Calculated properties

Calculations on a C atom (in C4H12NO3Si; bonded to 3 H and N; one of 2 alike) of the adsorbed product of the step O-SiMe2(NMe2)* + O3 → O-SiMe(NMe2)(CH2-OOOH)* (earlier: SiMe2(NMe2)2 binds at O-H and loses NMe2 as HNMe2) on SiO2(101) (α-cristobalite, single SiOH: 4.9 nm⁻²) (adsorbate coverage of 0.61 per nm²) with HSE06 ΔSCF on r2SCAN+rVV10 geometries (remark: its lab check passed, but had no case like this; the product may have lower forms) yield a core-level C 1s binding energy (from the vacuum level of the adsorbate-free surface, calibrated to one measured line) of 291.21 eV.

Calculations on a C atom (bonded to 2 C and N, and to Ru of the surface; C-C 1.42 to 1.44 Å, C-N 1.42 Å, C-surface Ru 2.35 Å) of intact adsorbed benzotriazole on pristine Ru(0001) (adsorbate coverage of 0.99 per nm²) with r2SCAN ΔSCF on r2SCAN+rVV10 geometries (remark: its lab check passed, but had no case like this) yield a core-level C 1s binding energy (from the Fermi level, calibrated to one measured line) of 285.51 eV.

Calculations on a C atom (bonded to H and 2 C, and to 2 W of the surface; C-C 1.46 to 1.47 Å, C-surface W 2.43 to 2.45 Å; one of 2 alike) of intact adsorbed PhSH on pristine W(110) (adsorbate coverage of 0.88 per nm²) with RPBE ΔSCF on r2SCAN+rVV10 geometries (remark: its lab check passed, but had no case like this; at best metastable, as a reacted form is lower) yield a core-level C 1s binding energy (from the Fermi level, calibrated to one measured line) of 284.74 eV.

With HSE06 ΔSCF on r2SCAN+rVV10 geometries, we obtain for a C atom (in C3H9Si; bonded to 3 H and Si; one of 3 alike) of reacted SiHMe3 (split into C3H9FSi (with F from the slab, with no bond to the surface) and H (on Si)) on Si(100)-(2×1) with the dangling bond of every dimer atom saturated by one F (adsorbate coverage of 0.85 per nm²) (remark: its lab check passed, but had no case like this; other products may be lower) a core-level C 1s binding energy (from the vacuum level of the adsorbate-free surface, calibrated to one measured line) of 290.07 eV.

Calculations on a C atom (bonded to H and 2 C, and to Ni of the surface; one of 2 alike) of intact adsorbed aniline on pristine (010) facet of Pnma NiSi (smallest lattice constant b) (adsorbate coverage of 0.89 per nm²) with RPBE ΔSCF on r2SCAN+rVV10 geometries (remark: its lab check passed, but had no case like this; the thin slab distorts; the surface is metastable, as it has a lower form) yield a core-level C 1s binding energy (from the Fermi level, calibrated to one measured line) of 284.42 eV.

With r2SCAN ΔSCF on r2SCAN+rVV10 geometries, we obtain for a C atom (bonded to H and 2 C, and to Ti of the surface; one of 2 alike) of intact adsorbed benzaldehyde on pristine TiN (100) facet (adsorbate coverage of 0.86 per nm²) (remark: its lab check passed, but had no case like this) a core-level C 1s binding energy (from the Fermi level, calibrated to one measured line) of 284.15 eV.

With HSE06 ΔSCF on r2SCAN+rVV10 geometries, we obtain for a C atom (bonded to 2 N, and to Hf of the surface) of intact adsorbed 1,3-dimethylimidazol-2-ylidene on hydroxylated monoclinic HfO2(-111), with 2.3 terminal OH and 2.3 bridging OH per nm² (coverage 0.76 per nm²) (remark: its lab check passed, but had no case like this) a core-level C 1s binding energy (from the vacuum level of the adsorbate-free surface, calibrated to one measured line) of 291.17 eV.

Calculations on a C atom (in C4H10AlO; bonded to 3 H and C; 3.7 Å above the adsorbate-free surface's top heavy atom) of reacted AlMe2(OiPr) (split into C4H10AlO (on Mo) and CH3 (on Mo)) on pristine Mo(110) (adsorbate coverage of 0.89 per nm²) with RPBE ΔSCF on r2SCAN+rVV10 geometries (remark: its lab check passed, but had no case like this; other products may be lower) yield a core-level C 1s binding energy (from the Fermi level, calibrated to one measured line) of 285.20 eV.

With PBEsol ΔSCF on r2SCAN+rVV10 geometries, we obtain for a C atom (in C5MoO5; bonded to O and Mo, and to Cu of the surface; one of 2 alike) of the adsorbed product of the step Mo(CO)6 → Mo(CO)5* + CO* on pristine Cu(111) (adsorbate coverage of 1.14 per nm²) (remark: its lab check passed, but had no case like this; the product may have lower forms) a core-level C 1s binding energy (from the Fermi level, calibrated to one measured line) of 286.05 eV.

With r2SCAN ΔSCF on r2SCAN+rVV10 geometries, we obtain for a C atom (bonded to 3 H and Si; C-Si 1.85 Å) of intact adsorbed SiMe2(NMe2)2 on pristine α-Al2O3(0001) (adsorbate coverage of 0.73 per nm²) (remark: its lab check passed, but had no case like this; at best metastable, as a reacted form is lower) a core-level C 1s binding energy (from the vacuum level of the adsorbate-free surface, calibrated to one measured line) of 289.60 eV.

With r2SCAN ΔSCF on r2SCAN+rVV10 geometries, we obtain for a C atom (in CH3O3S; bonded to 3 H and S) of the adsorbed product of the step OH* + MeSO3H → O3SMe* + H2O on hydroxylated h-La2O3(0001) with 10.0 OH nm⁻² (adsorbate coverage of 0.83 per nm²) (remark: its lab check passed, but had no case like this; one of several forms of this termination; the surface is metastable, as it has a lower form; the product may have lower forms; a little less sure, as it converged slowly) a core-level C 1s binding energy (from the vacuum level of the adsorbate-free surface, calibrated to one measured line) of 290.23 eV.

Calculations on a C atom (in C2H5; bonded to 3 H and C, and to Ru of the surface) of reacted ZnEt2 (split into C2H5Zn (on Ru) and C2H5 (on Ru)) on pristine RuAl (110) facet (adsorbate coverage of 1.00 per nm²) with RPBE ΔSCF on r2SCAN+rVV10 geometries (remark: its lab check passed, but had no case like this; other products may be lower) yield a core-level C 1s binding energy (from the Fermi level, calibrated to one measured line) of 285.11 eV.